Calculated properties

| formula | symmetry | theory | result |
|---|---|---|---|
| cubic F8 Na6 V1 | Fm-3m, #225 | r2SCAN+U | VB1–VB2 splitting in the spin channel of the VBM 0.00 eV |
| trigonal Ba2 Co1 O2 Te2 Zn1 | P3m1, #156 | r2SCAN+rVV10 | VB1–VB2 splitting in the spin channel of the VBM 0.09 eV |
| triclinic H1 Ni2 O6 Te1 | P1, #1 | r2SCAN+U | VB1–VB2 splitting in the spin channel of the VBM 0.32 eV |
| cubic F6 Li1 Rb2 Yb1 | Fm-3m, #225 | DFT (r2SCAN) | VB1–VB2 splitting in the spin channel of the VBM 0.00 eV; ΔE to VB top of opposite spin 0.93 eV |
| tetragonal Br5 Cl1 Cs2 Tc1 | I4mm, #107 | r2SCAN+rVV10 | VB1–VB2 splitting in the spin channel of the VBM 0.00 eV |
| trigonal K1 O8 Rb3 Ru2 | P-3m1, #164 | DFT (r2SCAN) | VB1–VB2 splitting in the spin channel of the VBM 0.00 eV |
| monoclinic Ag1 F6 K1 Rb1 | Cm, #8 | DFT (r2SCAN) | VB1–VB2 splitting in the spin channel of the VBM 0.94 eV |
| trigonal F9 Li2 Pu1 Rb3 | P-3m1, #164 | DFT (r2SCAN) | VB1–VB2 splitting in the spin channel of the VBM 0.21 eV; ΔE to VB top of opposite spin 1.12 eV |
| orthorhombic Ag1 Cs1 F6 Fe1 | Pnma, #62 | r2SCAN+U | VB1–VB2 splitting in the spin channel of the VBM 0.00 eV |
| triclinic C15H13NiS4 | P-1, #2 | r2SCAN+rVV10 | VB1–VB2 splitting in the spin channel of the VBM 0.66 eV |
| monoclinic Ag2 F8 Na1 Sn1 | P2/m, #10 | r2SCAN+rVV10 | VB1–VB2 splitting in the spin channel of the VBM 0.30 eV |
| orthorhombic Cr2 O8 Sn1 Te1 | Cmmm, #65 | r2SCAN+U | VB1–VB2 splitting in the spin channel of the VBM 0.17 eV |
| Eu(BH4)3 | Fm-3c | DFT (r2SCAN) | VB1–VB2 splitting in the spin channel of the VBM 0.00 eV |
| Na2TlNpCl6 | R3 | r2SCAN+rVV10 | VB1–VB2 splitting in the spin channel of the VBM 0.11 eV; ΔE to VB top of opposite spin 1.94 eV |
| Ba2NbWO6 | Fm-3m | r2SCAN+U | VB1–VB2 splitting in the spin channel of the VBM 0.45 eV |
| perovskite KCuF3 | I4/mcm | DFT (r2SCAN) | VB1–VB2 splitting in the spin channel of the VBM 0.00 eV |
| triclinic Co1 Mg4 O5 | P-1, #2 | r2SCAN+U | VB1–VB2 splitting in the spin channel of the VBM 0.01 eV |
| low-temperature 2H-BaMnO3 | - | r2SCAN+U | VB1–VB2 splitting in the spin channel of the VBM 0.02 eV |
| triclinic Br10 Mn1 Y6 | P-1, #2 | r2SCAN+rVV10 | VB1–VB2 splitting in the spin channel of the VBM 0.01 eV |
| rhombohedral Cl8 Li3 Pu1 | R-3m, #166 | r2SCAN+rVV10 | VB1–VB2 splitting in the spin channel of the VBM 0.00 eV |
| monoclinic Cs3 Np1 S6 Y2 | C2/m, #12 | r2SCAN+rVV10 | VB1–VB2 splitting in the spin channel of the VBM 0.00 eV |
| tetragonal Al1 Ga1 Mn1 Se4 | I-4, #82 | r2SCAN+rVV10 | VB1–VB2 splitting in the spin channel of the VBM 0.03 eV |
| tetragonal O5 Pu1 Tl4 | I4/m, #87 | DFT (r2SCAN) | VB1–VB2 splitting in the spin channel of the VBM 0.34 eV |
| Cs2PaBr5F | I4mm | r2SCAN+rVV10 | VB1–VB2 splitting in the spin channel of the VBM 2.55 eV; ΔE to VB top of opposite spin 2.55 eV |